{"formula": "bare Rh(111) surface", "case": "Cl atom (bonded to Mo, and to Rh of the surface) of intact adsorbed MoO2Cl2, surface concentration Γ = 1.01 nm⁻²", "xc": "r2SCAN ΔSCF on r2SCAN+rVV10 geometries", "remark": "not checked against measurements; at best metastable, as a reacted form is lower", "chemical shift of the chlorine 2p3/2 binding energy relative to chlorine bonded to molybdenum in MoO2Cl2 vapour, corrected by adding the work function of the adsorbate-free surface [eV]": -2.84, "Cl 2p3/2 binding-energy shift excluding final-state relaxation, relative to Cl bound to Mo in gaseous MoO2Cl2 and aligned to the vacuum level by adding the adsorbate-free work function [eV]": 0.20, "core-hole screening part of the Cl 2p3/2 CLS relative to Cl bonded to Mo in an isolated MoO2Cl2 molecule, with the pre-adsorption surface work function added to the binding energy [eV]": -3.04}
{"formula": "Si-terminated fluorite CoSi2(111) with one adsorbed Co atom per cell", "case": "cut with its top layer 0.77 Å above the next (Co) layer, 147 Å² surface cell", "xc": "PBEsol + Boltzmann transport", "remark": "the same calculation in r2SCAN missed its lab check on pure metals; a lower electronic state was found but not used", "non-specularity 1 − p of electron scattering (0 if specular)": 0.646, "dρ/d(1/t) per surface in the thick-film limit [μΩ cm nm]": 12.00, "diffuse electron scattering cross section per defect [Å²]": 45.7, "surface-defect resistivity increase times thickness, referred to the clean surface, per 1 nm⁻² of defects [μΩ cm nm]": 8.50}
{"formula": "wurtzite GaN", "case": "Zn-for-Ga substitution, total spin moment of 1 μB in the 0 charge state and 0 μB in the -1 charge state", "xc": "r²SCAN", "remark": "depends on the cell's size; such barriers missed their lab check, and real ones can be far lower", "Marcus barrier height for hole trapping at the defect with charge -1 [eV]": 0.00}
{"formula": "anosovite-type N5Ta3", "case": "interstitial Li atom, with Δμ_Li = -1.85 eV relative to the elemental phase", "xc": "r2SCAN with HSE06 band edges + a hydrogenic model with r2SCAN's band mass", "remark": "a lower state may be missing; not checked against measurements", "defect formation energy of the 0 charge state for EF at the valence band edge [eV]": 0.93}
{"formula": "α-cristobalite SiO2(101) with 4.9 single silanols per nm²", "case": "N atom (in C10H18HfNO; bonded to 2 C and Hf) of the adsorbed product of the step O-Hf(C5H5)(NMe2)2* + iPrOH → O-Hf(C5H5)(NMe2)(OiPr)* + HNMe2 (earlier: HfCp(NMe2)3 binds at O-H and loses NMe2 as HNMe2), coverage 0.61 per nm²", "xc": "r2SCAN on r2SCAN+rVV10 geometries", "remark": "the product may have lower forms", "ground-state q_Bader(N) [e]": -1.28, "final-state partial charge on N from Bader analysis, including the charge of the core hole [e]": -1.20, "screening electrons gained by the adsorbate with the core hole (Bader count, which overstates charge transfer)": 0.10}
{"formula": "reaction InF3(CO)(g) + e⁻ → InF2(CO)⁺(g) + F(g) + 2e⁻", "xc": "r2SCAN-D4//ωB97X-D3(BJ)", "remark": "not checked against measurements", "thermochemical threshold Eth(0 K) [eV]": 12.82}
{"formula": "gas-phase dissociative ionization e⁻ + Si(nBu)F2 → Si(nBu)F⁺ + F + 2 e⁻", "xc": "CCSD(T)//ωB97X-D3(BJ)", "remark": "not checked against measurements", "thermochemical threshold Eth(0 K) [eV]": 13.29}
{"formula": "amorphous InGaZnO_x (In/Ga/Zn molar ratio 3/1/2)", "case": "O atom (bonded to 1 In and 3 Zn; 3.17 Å from the defect) at an O vacancy holding two H (charge 0; as two H on metals; the missing O was bonded to 2 In and 1 Ga; nearest metals In at 1.8 Å, Ga at 2.1 Å, In at 2.4 Å, Ga at 3.1 Å and Zn at 3.4 Å)", "xc": "LAK on r2SCAN geometries", "remark": "such values missed their lab check; a learned potential made the glass; includes a lasting rearrangement of the glass", "¹⁷O quadrupolar coupling constant C_Q [MHz]": 2.77}
{"formula": "H-terminated Ge(001)-(2×1) except at the reaction site", "case": "reaction GeH4(g) → GeH3* + H* (dissociative adsorption) at the two atoms of one dimer (bare Ge and bare Ge), 2.56 nm² simulation cell", "xc": "HSE06-D3(BJ)//r2SCAN+rVV10 with a ωB97M-V cluster correction", "remark": "not checked against measurements", "adsorption energy prior to reaction, negative for binding [eV]": -0.44, "energy of the product relative to the separated reactants [eV]": -1.93}
{"formula": "cluster of 2 Pt atoms on adsorbate-free Si(100) in the p(2×2) buckled-dimer reconstruction", "case": "lowest energy found, reactions with the surface allowed", "xc": "PBEsol", "remark": "the same calculation in r2SCAN+rVV10 missed its lab check; it reacts with the surface, and a lower structure may well be missing", "ΔE per atom relative to bulk metal [eV]": 0.25}
{"formula": "cubic NTi", "sg": "Fm-3m", "case": "under uniaxial tension along [211], all other stress components relaxed", "xc": "PBEsol", "remark": "not checked against measurements", "engineering strain corresponding to the ideal tensile strength [%]": 16.2}
{"formula": "reactant complex of the gas-phase oxidative addition Rh(MeCp) + HI → RhH(MeCp)I", "case": "triplet electronic state", "xc": "ωB97X-D3(BJ)", "entropy with respect to the infinitely separated reactants (298 K, 1 bar) [J/(mol K)]": -120.6, "Hirshfeld group charge Q of the atoms originating from the first reactant [e]": -0.14, "α minus β electron population on the first reactant's atoms": 1.92}
{"formula": "Al,Ga-codoped t-ZrO2 (P42/nmc) with 3.12% Al and 3.12% Ga on the cation sublattice and 1.56% of O sites vacant for charge compensation", "case": "0 GPa, Zr30AlGaO63 quasirandom supercell, single configuration", "xc": "r2SCAN+rVV10", "effective coordination number of Al": 4.0, "mean interatomic distance from Al to its bonded neighbors [Å]": 1.822, "effective coordination number of Zr": 6.5, "mean interatomic distance from Zr to its bonded neighbors [Å]": 2.145, "effective coordination number of Ga": 4.0, "mean interatomic distance from Ga to its bonded neighbors [Å]": 1.898}
{"formula": "AlH3I on Al-terminated Al3Ta(110)", "xc": "RPBE//rev-vdW-DF2", "remark": "the same calculation in rev-vdW-DF2 missed its lab check", "formation energy w.r.t. Al(s) + HI(g) + H2(g) [eV]": -1.78}
{"formula": "SiO2 on Si(001) under 1.5% biaxial tension", "case": "O atom (bonded to 2 Si at 1.59 to 1.65 Å with an angle of 165°; 1.6 Å from the defect's centre; 0.3 Å into the amorphous SiO2 from the interface) at a Si dangling bond (backed by two Si and one O) (charge +1; 1.0 Å into the Si from the interface) in a stack", "xc": "HSE06 ΔSCF", "remark": "atoms' shifts narrowly missed their lab check; one small model of the interface", "O 1s core-level shift with respect to the mean binding energy in the interior of a-SiO2 without the defect [eV]": -0.11}
{"formula": "β-Si3N4(0001) with 6.0 OH and 6.0 NH per nm²", "case": "reaction O-H* + MoO2(acac)2 → O-MoO2(acac)* + Hacac (MoO2(acac)2 = bis(acetylacetonato)dioxomolybdenum), 1.50 nm² cell, gas at 10 Pa", "xc": "transition-state theory on r2SCAN+rVV10", "remark": "this method missed its lab check on sticking probabilities; the slab has a lower form", "activation energy for reaction out of the adsorbed state from the Arrhenius equation at 250 °C [eV]": 0.68, "log10 of the pre-exponential factor for the reaction from the adsorbed state in s⁻¹ at 250 °C": 12.5, "log10 of the rate constant from the adsorbed state in s⁻¹ at 250 °C": 5.9, "base-10 logarithm of the reverse rate coefficient in s⁻¹ at 250 °C": 9.3, "log10 of the reaction probability at 250 °C": -1.1}